First-principles data

Crystal & System & Theory & Remark & Dissociation energy at 0 K [eV] \\
\hline
the gas-phase dissociation PtOCl2⁻ → PtCl2 + O⁻ & - & ωB97M-V//ωB97X-D3(BJ) & not checked against measurements & 4.77 \\
gas-phase dissociation BH2(vinyl)⁻ → BH(vinyl)⁻ (rearranged) + H & - & ωB97M-V//ωB97X-D3(BJ) & not checked against measurements & 2.43 \\
SnF3(OH)⁺ → F⁺ + SnF2(OH) in the gas phase & - & ωB97M-V//ωB97X-D3(BJ) & not checked against measurements & 9.95 \\
loss of Cl⁻ from the loosely bound SiCl2(NH3)⁻ complex to give SiCl(NH3) in the gas phase & - & ωB97M-V//ωB97X-D3(BJ) & not checked against measurements & 1.45 \\
breakup of the free negative ion OsI3⁻ into OsI2 and I⁻ fragments & - & ωB97M-V//ωB97X-D3(BJ) & not checked against measurements & 2.26 \\
gas-phase dissociation PCl2(NHMe)⁻ (in loosely held pieces) → PCl2⁻ + NHMe & - & ωB97M-V//ωB97X-D3(BJ) & not checked against measurements & 2.70 \\
gas-phase dissociation MoO2Cl(OiPr)⁻ → MoOCl(OiPr)⁻ + O & - & ωB97M-V//ωB97X-D3(BJ) & not checked against measurements & 6.49 \\
the gas-phase dissociation Mo(NtBu)2(OH)⁻ → Mo(NtBu)2⁻ + OH & - & ωB97M-V//ωB97X-D3(BJ) & not checked against measurements & 4.86 \\
gas-phase Cl-loss channel [IrOCl2]⁺ → [IrOCl]⁺ + Cl & - & ωB97M-V//ωB97X-D3(BJ) & not checked against measurements & 3.24 \\
the gas-phase dissociation C2F5COF⁻ → CF2CFO + CF3⁻ & parent molecule: pentafluoropropionyl fluoride & ωB97M-V//ωB97X-D3(BJ) & not checked against measurements & 2.43 \\
bond cleavage in isolated SbBr⁻ to give Sb + Br⁻ & - & ωB97M-V//ωB97X-D3(BJ) & not checked against measurements & 0.96 \\
the gas-phase dissociation Si(iBu)F3⁺ → SiF3⁺ + iBu & - & ωB97M-V//ωB97X-D3(BJ) & not checked against measurements & 2.94 \\
gas-phase dissociation ZnMe(dmp)⁺ → Zn(dmp) + CH3⁺ & dmp: 3-dimethylaminopropyl & ωB97M-V//ωB97X-D3(BJ) & not checked against measurements & 5.73 \\
loss of NH2 from gas-phase SiF3(NH2)⁺ to form SiF3⁺ & - & ωB97M-V//ωB97X-D3(BJ) & not checked against measurements & 3.48 \\
the gas-phase dissociation Zr(iPr)Cl3⁺ → ZrCl3 + iPr⁺ & - & ωB97M-V//ωB97X-D3(BJ) & not checked against measurements & 1.40 \\
gas-phase dissociation V(O)Me⁻ → VO + CH3⁻ & - & ωB97M-V//ωB97X-D3(BJ) & not checked against measurements & 3.53 \\
the gas-phase dissociation Ta(SiH3)F4⁺ (rearranged) → TaF4 + SiH3⁺ & - & ωB97M-V//ωB97X-D3(BJ) & not checked against measurements & 1.96 \\
the gas-phase dissociation AsH2Me⁺ → AsH2⁺ + CH3 & - & ωB97M-V//ωB97X-D3(BJ) & not checked against measurements & 2.99 \\
gas-phase dissociation PdCp(allyl)⁻ (rearranged) → Pd(allyl)⁻ (rearranged) + Cp & - & ωB97M-V//ωB97X-D3(BJ) & not checked against measurements & 2.75 \\
gas-phase dissociation MoCp(OH)2⁺ → MoCp(OH)⁺ + OH & - & ωB97M-V//ωB97X-D3(BJ) & not checked against measurements; a ground state's spin is unsure & 3.72 \\
the gas-phase dissociation Si(tBu)Cl2⁻ → SiCl2⁻ + tBu & - & ωB97M-V//ωB97X-D3(BJ) & not checked against measurements & 2.82 \\
the gas-phase dissociation BFBr⁺ → BBr⁺ + F & - & ωB97M-V//ωB97X-D3(BJ) & not checked against measurements & 7.53 \\
gas-phase dissociation SiCl2(thf)⁻ (in loosely held pieces) → SiCl(thf)⁻ (as loosely held pieces) + Cl & thf: tetrahydrofuran & ωB97M-V//ωB97X-D3(BJ) & not checked against measurements & 4.52 \\
gas-phase dissociation SiMe2(NC4H8)⁻ → SiMe(NC4H8)⁻ + CH3 & ligand: pyrrolidino & ωB97M-V//ωB97X-D3(BJ) & not checked against measurements & 3.09 \\